DFT results

Ba3Al2Si2 (Immm), pair: Al Si; PET-MAD scaled to r2SCAN, in a cluster expansion on structures that the potential relaxed and DFT didn't; order–disorder temperature T_OD from a cluster expansion fitted to ML-potential energies and scaled to DFT 1450 K; fractional antisite occupancy at 1000 K from a cluster expansion fitted to a machine-learning interatomic potential and scaled to DFT 8.0 %; ordering energy from an MLIP-based cluster expansion, scaled to DFT 59 meV/atom